When an H atom (neighbours In at 1.89 Å (which has 4 O), In at 1.98 Å (5 O); nearest O at 2.65 and 2.82 Å) at an O vacancy holding two H (charge 0; as two H on metals; the missing O was bonded to 2 In and 1 Zn; nearest metals In at 2.0 Å, In at 2.4 Å, Zn at 3.2 Å, Ga at 3.3 Å and Ga at 3.6 Å) in am-InGaZnO₄ is calculated with LAK on r²SCAN geometries (remark: such values missed their lab check, which had only other elements; a learned potential made the glass), the quadrupole coupling C_Q of ²H is 0.037 MHz and the field-gradient asymmetry η is 0.74.